DFT results

[r2SCAN meta-GGA] intermetallic ScIn2 in Cmmm, (010) surface (remark: on (010), N next to In and Sc, H to Sc): r²SCAN co-adsorption energy of adjacent NH3 fragments = -0.96 eV